Simulation summary

[r2SCAN] Th3In5 [Cmcm]: volumetric mass density = 9.492 g/cc, mean nearest-neighbor separation = 3.094 Å, lattice constant a = 10.30 Å, cell parameter along the b axis = 8.288 Å, c = 10.41 Å, mean radius of the first coordination shell around the indium site = 3.291 Å
[PBEsol] Sc₅FeN₆ [P3̄m1, No. 164]: volumetric mass density = 4.856 g/cc, mean nearest-neighbor separation = 2.170 Å, lattice constant a = 3.117 Å, c = 14.82 Å, mean bond length between the Fe site and its 6 nearest neighbours = 2.042 Å